Q: What does r2SCAN+rVV10 give for a freestanding (111)-oriented Hf$_{0.5}$Zr$_{0.5}$O$_{2}$ thin film 5 cation layers thick, cut from the ferroelectric orthorhombic Pca2_1 phase (polar axis along c, alternating Hf and Zr planes, 1 HF adsorbed per 45 Å² surface cell on each side) (remark: not checked against measurements)?
A: The average bond length d$_{avg}$ in cation layer 1 counted from the face on the positive side of the polarization is 2.110 Å, the average bond length d$_{avg}$ in cation layer 2 counted from the face on the positive side of the polarization is 2.132 Å, the average bond length d$_{avg}$ in cation layer 3 counted from the face on the positive side of the polarization is 2.129 Å, the average bond length d$_{avg}$ in cation layer 4 counted from the face on the positive side of the polarization is 2.128 Å and the average bond length d$_{avg}$ in cation layer 5 counted from the face on the positive side of the polarization is 2.115 Å.

Task: estimate the r2SCAN+rVV10 result for a substrate-free ZrO$_{2}$ film 6 cation layers thick, cut parallel to the (100) plane of the antipolar Pbca crystal (Miller indices referred to a 10.1 × 5.3 × 5.1 Å cell, under +3% biaxial strain, clean surfaces) (remark: not checked against measurements; it may have no barrier to the lower form; only metastable).
Answer: ⟨d$_{bond}$⟩ in cation layer 1 from the surface (both faces averaged) 2.088 Å, ⟨d$_{bond}$⟩ in cation layer 2 from the surface (both faces averaged) 2.169 Å and ⟨d$_{bond}$⟩ in cation layer 3 from the surface (both faces averaged) 2.174 Å

Task: estimate the r2SCAN+rVV10 result for a freestanding ($\bar{1}$11)-oriented monoclinic HfO$_{2}$ (P21/c) thin film with a thickness of 5 cation layers (4 O replaced by 2 F apiece on each surface per 44 Å² cell) (remark: not checked against measurements).
Answer: ⟨d$_{bond}$⟩ in cation layer 1 from the surface (both faces averaged) 2.097 Å, ⟨d$_{bond}$⟩ in cation layer 2 from the surface (both faces averaged) 2.122 Å and ⟨d$_{bond}$⟩ in cation layer 3 from the surface (both faces averaged) 2.125 Å

Task: estimate the r2SCAN+rVV10 result for a substrate-free film of 6 cation layers cut parallel to (10$\bar{1}$0) from a wurtzite-type ZnO crystal (P63mc) (both in-plane lattice parameters strained by +2%, bare faces) (remark: not checked against measurements).
Answer: ⟨d$_{bond}$⟩ in cation layer 1 from the surface (both faces averaged) 1.932 Å, ⟨d$_{bond}$⟩ in cation layer 2 from the surface (both faces averaged) 1.980 Å and ⟨d$_{bond}$⟩ in cation layer 3 from the surface (both faces averaged) 1.980 Å

Task: estimate the r2SCAN+rVV10 result for an unsupported 6-cation-layer slab model of the rutile (P42/mnm) SnO$_{2}$ (100) surface (uncapped, lattice free to relax in plane, pre-relaxation areas) (remark: not checked against measurements).
Answer: ⟨d$_{bond}$⟩ in cation layer 1 from the surface (both faces averaged) 2.036 Å, ⟨d$_{bond}$⟩ in cation layer 2 from the surface (both faces averaged) 2.055 Å and ⟨d$_{bond}$⟩ in cation layer 3 from the surface (both faces averaged) 2.056 Å

Task: estimate the r2SCAN+rVV10 result for an unsupported (100) thin film of brookite-phase TiO$_{2}$ with 6 cation layers (hkl in the 9.2 × 5.4 × 5.1 Å cell setting, 3 HF/28 Å² adsorbed on each face) (remark: not checked against measurements).
Answer: ⟨d$_{bond}$⟩ in cation layer 1 from the surface (both faces averaged) 1.903 Å, ⟨d$_{bond}$⟩ in cation layer 2 from the surface (both faces averaged) 1.943 Å and ⟨d$_{bond}$⟩ in cation layer 3 from the surface (both faces averaged) 1.943 Å

Q: What does r2SCAN+rVV10 give for a free-standing (010) film of 10 cation layers cut from β (C2/m) Ga2O3 (indexed on a 12.2 × 3.0 × 5.8 Å cell, bare) (remark: not checked against measurements)?
A: The ⟨d$_{bond}$⟩ in cation layer 1 from the surface (both faces averaged) is 1.921 Å, the ⟨d$_{bond}$⟩ in cation layer 2 from the surface (both faces averaged) is 1.897 Å, the ⟨d$_{bond}$⟩ in cation layer 3 from the surface (both faces averaged) is 1.930 Å, the ⟨d$_{bond}$⟩ in cation layer 4 from the surface (both faces averaged) is 1.930 Å and the ⟨d$_{bond}$⟩ in cation layer 5 from the surface (both faces averaged) is 1.930 Å.